r2SCAN+rVV10 gives orthorhombic lanthanum bismuth antimonide La3Bi2Sb (space group Immm) an elastic stiffness C44 of 20.1 GPa, an elastic stiffness C55 of 59.4 GPa and an elastic stiffness C66 of 20.1 GPa.